| Crystal | Symmetry | Case | Method | DOS within ~0.4 eV of EF [states/eV per atom] |
|---|---|---|---|---|
| TaHfCo3Ga | P-6m2, No. 187 | - | DFT (PBE) | 1.197 |
| ZrAlB4 | Pmmm | under +1% of biaxial strain in the (001) plane ({10-10} on the underlying hexagonal axes) | DFT (PBEsol) | 0.178 |
| lautite (CuAsS) | Pnma | neutral As vacancy, 24-atom cell | optB88-vdW | 0.283 |
| GaAl2As3 | C2/m, No. 12 | neutral As-on-Ga antisite, 30 atoms/cell | DFT (PBE) | 0.416 |